{"compound": "AlFeRu2", "space_group": "Fm-3m", "system": "-1.6% (110) biaxial strain", "method": "TM", "remark": "not the ground state", "density of states within about 0.2 eV of the Fermi level [states/eV per atom]": 0.637, "mean Fermi velocity [10⁵ m/s]": 3.240, "spin polarisation near the Fermi level [%]": 71.49, "largest spin moment on one atom [μB]": 2.638}
{"compound": "NiAl3", "space_group": "Pmmm", "system": "-2.4% biaxial strain in the (010) plane", "method": "r²SCAN", "density of states within about 0.2 eV of the Fermi level [states/eV per atom]": 0.399, "mean Fermi velocity [10⁵ m/s]": 7.380, "energy relative to the unstrained cell [meV/atom]": 11.41, "mean in-plane stress, positive in tension [GPa]": -5.811}
{"compound": "Cu2InMnSe4", "space_group": "I-42m", "method": "r²SCAN", "density of states within about 0.2 eV of the Fermi level [states/eV per atom]": 0.372, "spin polarisation near the Fermi level [%]": 93.68, "largest spin moment on one atom [μB]": 4.207}
{"compound": "C2CrLa", "space_group": "Amm2", "system": "under 4 GPa", "method": "PBEsol+SOC", "remark": "doubtful: the average over energy may be far from the value at the Fermi level itself, and can even change the other way", "density of states within about 0.2 eV of the Fermi level [states/eV per atom]": 0.389}
{"compound": "CuIrMnTi", "space_group": "P42/mmc", "method": "r²SCAN", "remark": "doubtful", "density of states within about 0.2 eV of the Fermi level [states/eV per atom]": 0.416, "spin polarisation near the Fermi level [%]": -77.80, "shear modulus (Hill average) [GPa]": 77.68, "Young's modulus (Hill average) [GPa]": 202.8, "elastic constant C11 [GPa]": 239.8, "elastic constant C12 [GPa]": 98.80}
{"compound": "InLa2Te", "space_group": "R-3m", "method": "HSE", "density of states within about 0.2 eV of the Fermi level [states/eV per atom]": 0.388, "mean Fermi velocity [10⁵ m/s]": 5.954}
{"compound": "rhombohedral elemental phosphorus", "system": "under uniaxial strain of +1% in the [1-100] direction, other dimensions fixed", "method": "r²SCAN+D3(BJ)", "density of states within about 0.2 eV of the Fermi level [states/eV per atom]": 0.134, "energy relative to the unstrained cell [meV/atom]": 0.765, "uniaxial stress, positive in tension [GPa]": 1.803}
{"compound": "In3Sc4Se", "space_group": "Cmmm", "system": "in the unit cell of Sc4In3Te", "method": "r²SCAN", "density of states within about 0.2 eV of the Fermi level [states/eV per atom]": 0.675}
{"compound": "Au3Co3Fe", "space_group": "Cm", "method": "HISS", "density of states within about 0.2 eV of the Fermi level [states/eV per atom]": 0.260, "spin polarisation near the Fermi level [%]": -25.87, "largest spin moment on one atom [μB]": 3.383}
{"compound": "LiNaNiO2Rb", "space_group": "I-4m2", "method": "r²SCAN", "density of states within about 0.2 eV of the Fermi level [states/eV per atom]": 0.800, "spin polarisation near the Fermi level [%]": -100, "largest spin moment on one atom [μB]": 0.787}
{"compound": "AuNbRh", "space_group": "I4mm", "method": "HSE", "density of states within about 0.2 eV of the Fermi level [states/eV per atom]": 0.456, "mean Fermi velocity [10⁵ m/s]": 4.685}
{"compound": "CrIr7", "space_group": "Fm-3m", "system": "-1.5% (111) biaxial strain", "method": "HSE", "density of states within about 0.2 eV of the Fermi level [states/eV per atom]": 0.664, "spin polarisation near the Fermi level [%]": 5.96, "largest spin moment on one atom [μB]": 2.994, "energy relative to the unstrained cell [meV/atom]": 16.08, "mean in-plane stress, positive in tension [GPa]": -12.58}
{"compound": "Cu4ZnZr", "space_group": "F-43m", "method": "r²SCAN", "density of states within about 0.2 eV of the Fermi level [states/eV per atom]": 0.242, "shear modulus (Hill average) [GPa]": 65.11, "Young's modulus (Hill average) [GPa]": 170.4, "elastic constant C11 [GPa]": 211.8, "elastic constant C12 [GPa]": 116.4, "elastic constant C44 [GPa]": 80.23}
{"compound": "Al4Cu5", "space_group": "I4/mmm", "system": "uniaxially strained by -2% along [100]", "method": "LDA", "density of states within about 0.2 eV of the Fermi level [states/eV per atom]": 0.324}
{"compound": "NiPd2Sn4", "space_group": "Cm", "system": "-3% (010) biaxial strain", "method": "r²SCAN", "density of states within about 0.2 eV of the Fermi level [states/eV per atom]": 0.367, "energy relative to the unstrained cell [meV/atom]": 17.55, "mean in-plane stress, positive in tension [GPa]": -5.144}
{"compound": "Cd4FeHf", "space_group": "F-43m", "method": "BLYP", "remark": "not the ground state", "density of states within about 0.2 eV of the Fermi level [states/eV per atom]": 0.666, "spin polarisation near the Fermi level [%]": 13.43, "largest spin moment on one atom [μB]": 2.422}
{"compound": "Cu3In2Sn", "space_group": "Amm2", "method": "BEEF-vdW", "density of states within about 0.2 eV of the Fermi level [states/eV per atom]": 0.360}
{"compound": "SrRuO3", "space_group": "P63mc", "system": "at 20 GPa", "method": "HSE", "density of states within about 0.2 eV of the Fermi level [states/eV per atom]": 0.489}
{"compound": "B19 IrW", "space_group": "Pmma", "system": "uniaxially strained by +1.2% along [001]", "method": "r²SCAN+D3(BJ)", "density of states within about 0.2 eV of the Fermi level [states/eV per atom]": 0.612, "energy relative to the unstrained cell [meV/atom]": 3.375, "uniaxial stress, positive in tension [GPa]": 6.297}
{"compound": "AsCu5Ti", "space_group": "P4/mmm", "method": "r²SCAN", "density of states within about 0.2 eV of the Fermi level [states/eV per atom]": 0.668}
{"compound": "Ba2Fe3O5", "space_group": "Cmmm", "method": "GGA-PBEsol", "density of states within about 0.2 eV of the Fermi level [states/eV per atom]": 0.695, "spin polarisation near the Fermi level [%]": -64.22, "largest spin moment on one atom [μB]": 2.622}
{"compound": "Mo2NiPt", "space_group": "Pmm2", "method": "LDA", "density of states within about 0.2 eV of the Fermi level [states/eV per atom]": 0.816, "mean Fermi velocity [10⁵ m/s]": 3.335}
{"compound": "CaLaPd2Si4", "space_group": "Amm2", "method": "r²SCAN+rVV10", "density of states within about 0.2 eV of the Fermi level [states/eV per atom]": 0.387}
{"compound": "niobium(IV) sulfide (NbS2)", "space_group": "R-3m", "system": "+1.2% (0001) biaxial strain", "method": "SCAN+rVV10", "density of states within about 0.2 eV of the Fermi level [states/eV per atom]": 0.644, "mean Fermi velocity [10⁵ m/s]": 4.304}
{"compound": "Ag4La5Sn", "space_group": "P4/mmm", "method": "BLYP", "density of states within about 0.2 eV of the Fermi level [states/eV per atom]": 1.167}
{"compound": "CdIr2Mo", "space_group": "P4/mmm", "method": "r²SCAN", "density of states within about 0.2 eV of the Fermi level [states/eV per atom]": 0.515, "mean Fermi velocity [10⁵ m/s]": 6.367}
{"compound": "TiZr2SSe5", "space_group": "P3m1", "system": "on the lattice of TiPt2SSe5", "method": "rev-vdW-DF2", "density of states within about 0.2 eV of the Fermi level [states/eV per atom]": 0.286}
{"compound": "Nb2Se", "space_group": "P4/nmm", "method": "r²SCAN+D3(BJ)", "density of states within about 0.2 eV of the Fermi level [states/eV per atom]": 0.594}
{"compound": "Ti6Y2N", "space_group": "P-3m1", "system": "at 4.5 GPa", "method": "r²SCAN+SOC", "density of states within about 0.2 eV of the Fermi level [states/eV per atom]": 0.937}
{"compound": "NiTi2Zn5", "space_group": "I4/mmm", "system": "+0.5% (110) biaxial strain", "method": "GGA-PBEsol", "density of states within about 0.2 eV of the Fermi level [states/eV per atom]": 0.672, "energy relative to the unstrained cell [meV/atom]": 0.219, "mean in-plane stress, positive in tension [GPa]": 0.587}
{"compound": "RuGa", "space_group": "Immm", "method": "SG4", "density of states within about 0.2 eV of the Fermi level [states/eV per atom]": 0.749, "mean Fermi velocity [10⁵ m/s]": 4.253}
{"compound": "ReS3SeW", "system": "ultrathin sheet, uniaxial strain of -1% parallel to the shortest primitive vector", "method": "TASK", "density of states within about 0.2 eV of the Fermi level [states/eV per atom]": 0.466}